Calculated properties

compound & space group & case & functional & remark & result \\
\hline
orthorhombic Li₄Ca(BO₃)₂ & Pnnm, orthorhombic & Be atom occupying a B lattice site, Δμ at the growth limit of lowest defect ΔH_f & r²SCAN with HSE06 band edges & - & energy of defect formation with the Fermi level at the gap centre -0.10 eV \\
Zr3TiO8 & I-42m & (112) surface, ending in 2 O over O, from the bulk band edges & r²SCAN & - & IP 7.54 eV \\
orthorhombic SrAl₂Te₂Se₂ (011) surface & Cccm, orthorhombic & outermost layer TeSe, subsurface SrAl₂ & r²SCAN+rVV10 & - & outward relaxation of surface Se atoms relative to the slab center 0.01 angstrom; outward relaxation of surface Te atoms relative to the slab center 0.24 angstrom \\
orthorhombic Ba₂SrTi₃O₉ (110) surface & Cmm2, orthorhombic & outermost layer a half-occupied layer of SrO, subsurface TiO₂, from the bulk band edges & HSE06 & - & EA 2.95 eV \\
monoclinic barium disilicate (BaSi₂O₅) & C2/c, monoclinic & Al atom occupying a Si lattice site, Wyckoff site 8f, x = 0.24, y = 0.38, z = 0.18, optimal growth conditions for forming this defect & r²SCAN with HSE06 band edges & - & energy of defect formation with the Fermi level at the gap centre 0.65 eV \\
PaHBr2 & R3m & - & r²SCAN+rVV10 & - & exfoliation energy per unit area 15.1 meV/Å²; exfoliation energy per atom 48 meV atom⁻¹; monolayer WF 3.69 eV; net magnetic moment of the monolayer 2 μB per formula unit \\
BiSbTe3 & P21/m & (100) surface, ending in Te over SbTe, from the bulk band edges & HSE06 & - & EA 4.42 eV \\
orthorhombic ordered MgGe₀.₅Si₀.₅N₂ & Pmn2₁, orthorhombic & vacant Ge site, Δμ at the growth limit of lowest defect ΔH_f & r²SCAN with HSE06 band edges & - & energy of defect formation with the Fermi level at the gap centre 7.58 eV \\
A15 trichromium silicide (100) surface & - & outermost layer a half-occupied layer of Cr, subsurface Cr₂Si & r²SCAN & - & outward relaxation of surface Cr atoms relative to the slab center 0.22 angstrom \\
tetragonal Zr₂Ni₂GaBi (001) surface & I4̄2d, tetragonal & outermost layer a half-occupied layer of Ni, subsurface Zr & r²SCAN & - & outward relaxation of surface Ni atoms relative to the slab center -0.30 angstrom \\
CaFe2O4-type strontium yttrium oxide (001) surface & - & outermost layer O, subsurface O and Sr, from the bulk band edges & r²SCAN & - & IP 5.62 eV \\
monoclinic Ti₅N₂ (100) surface & C2/c, monoclinic & outermost layer Ti, subsurface N & r²SCAN & - & workfunction 2.95 eV \\
AgCuCdSiTe4 & I-4 & (103) surface, ending in Ag over Te, from the bulk band edges & r²SCAN+rVV10 & - & IP 4.90 eV \\
NbSe2Cl2 & P-1 & Br on Cl's site, site 2i at 0.16 0.99 0.78, in the growth that favours it most & r²SCAN+rVV10 with HSE06 band edges & further charges may be stable & energy of defect formation with the Fermi level at the gap centre 0.43 eV \\
orthorhombic Nb₃B₄ & Immm, orthorhombic & dilute Cr solute & r²SCAN & it replaces Nb & dissolution energy at saturation 0.53 eV; volume change -3.9 Å³ per solute atom; impurity magnetic moment 2.1 μ_B \\
LiMnI3 & C2/m & - & r²SCAN+U+rVV10 & - & formation energy relative to the convex hull 57 meV atom⁻¹; crystallographic density D_x 4.13 g cm⁻³; E_form (SOC) -0.982 eV/atom \\